Calculated properties

Cs2PbTe2 (P21/c) | DFT (r2SCAN) | mass per unit volume: 4.78 g/cc | decomposition energy (negative if stable): 20 meV atom⁻¹ | energy of cohesion: 2.71 eV per atom
Ta5Ge3 (I4/mcm, No. 140) | DFT (r2SCAN) | elongation of the Wulff polyhedron: 1 | flatness of the equilibrium crystal shape: 1.23 | fractional area of the dominant set of symmetry-equivalent faces on the Wulff polyhedron: 29.7 % | weighted surface energy γ̄ (Wulff shape): 2.10 J m⁻² | formation energy of a 5 nm nanoparticle: -0.129 eV per atom | ECS sphericity: 0.97
orthorhombic yttrium nickelate (112) | RPBE | E_ads(O) from RPBE: 2.36 eV | E_ads(Cl) from RPBE: 0.16 eV | ΔE_O* − ΔE_Cl* (RPBE): 2.19 eV
TlCu2Sm2 (Cmmm, No. 65) | DFT (r2SCAN) | elastic shear modulus: 22 GPa | Young's modulus (Y): 60 GPa
Ti4AgZn (P4/mmm) | DFT (r2SCAN) | elastic shear modulus: 58 GPa | Young's modulus (Y): 151 GPa
Hf4BC3 (Pm-3m, No. 221) | DFT (r2SCAN) | mass per unit volume: 12.32 g/cc | decomposition energy (negative if stable): 139 meV atom⁻¹ | energy of cohesion: 7.77 eV per atom | DOS(E_F): 0.24 per eV per atom
ScBiS3 (R3c, No. 161) | r2SCAN+rVV10 | mass per unit volume: 4.91 g/cc | decomposition energy (negative if stable): 41 meV atom⁻¹ | energy of cohesion: 4.49 eV per atom
Ni3V3Nb6C2 (Imm2, No. 44) | DFT (r2SCAN) | B_0: 226 GPa
Ce5Si3 (P63/mcm, No. 193) | r2SCAN+rVV10 | maximum magnetic moment on an individual atom: 1.23 μB | saturation magnetic polarisation J_s: 0.42 T | absolute value of the spin polarization at E_F: 66 % | FM stabilisation energy against the most favourable competing order: 31 meV per magnetic atom
C2N2 (cyanogen) (Pbca, No. 61) | r2SCAN+rVV10 | calculated minimum vertical gap between the valence and conduction bands: 4.84 eV
TmHI2 (P63/mmc) | rev-vdW-DF2 | mass per unit volume: 6.90 g/cc | decomposition energy (negative if stable): -53 meV atom⁻¹
Sc3C4 (P4/mnc, No. 128), N in an interstitial position (N_{i}) | DFT (r2SCAN) | binding energy (BE) of one additional N atom: 0.69 eV | lattice volume expansion due to a single nitrogen interstitial: 5.2 Å³ | change in total cell magnetisation on addition of one nitrogen atom: 0.00 μB